First-principles data

crystal; space group; theory; remark; net moment [μB/atom]; experiment
MoBr3; Pmmn; PBE0; in its own antiferromagnetic order; 0.00; -
sursassite Mn2Al3Si3O11(OH)3; -; MS2; in its own antiferromagnetic order; 0.00; -
spinel MnFe2O4; -; RPBE; -; 0.71; saturation moment per atom = 0.714 μB (spinel, 0 K)
LiYbW2O8; P2/c, #13; r2SCAN+rVV10; in its own antiferromagnetic order; 0.00; -
Fe3Al; Fm-3m, #225; PBE0; -; 2.23; saturation moment per atom = 1.3 μB
gamma-TiAl; P4/mmm, #123; revPBE+D3; -; 0.00; -
CoTa2O6; P42/mnm; r2SCAN+rVV10; in its own antiferromagnetic order; 0.00; -
cubic perovskite KMnF3; Pm-3m, #221; AM05; in its own antiferromagnetic order; 0.00; -
pyrite-type MnTe2; Pa-3; vdW-DF-cx; in its own antiferromagnetic order; 0.00; -
AlB2-type VB2; P6/mmm; r2SCAN+D3; -; 0.00; -
h-LuMnO3; P6_3cm, #185; MS2; in its own antiferromagnetic order; 0.00; -
AlB2-type CrB2; -; r2SCAN+D3; in its own antiferromagnetic order; 0.00; -
Nb; Im-3m, #229; rev-vdW-DF2; -; 0.00; -
spinel CdCr2S4; -; BEEF-vdW; -; 0.86; saturation moment per atom = 0.843 μB (spinel)
rhombohedral TiF3; R-3c, #167; HSE06; -; 0.25; -
α-Co2SiO4; -; rVV10; in its own antiferromagnetic order; 0.00; -